Computed values

Q: What does HSE06 give for the (010) surface plane of NbVMo₂B₄ (Amm2) (6.3 Å slab)?
A: The workfunction is 4.23 eV.

Task: estimate the HSE06 result for a neutral Hg antisite on the Zn site (Hg_Zn) (site 4 of 4) in HgZn₂SeTe₂ (P3m1) (36-atom supercell).
Answer: theoretical widest gap in the density of states around EF 0.374 eV and theoretical HOMO-LUMO gap 0.374 eV